{"compound": "ZnHgSe₂", "space_group": "R3m", "method": "Stillinger-Weber (force field)", "volume [Å^3/atom]": 25}
{"compound": "ZnMgCd₂S₂Se₂", "space_group": "P3m1", "system": "2 + 2 superlattice", "method": "PBEsol", "volume [Å^3/atom]": 24}